Calculated properties

LDA against the same mixture predicts that WYO4Br (P-1, no. 2) (compare: mixture) has a LDA decomposition energy (compound minus competing-phase mixture) of 12 meV atom⁻¹.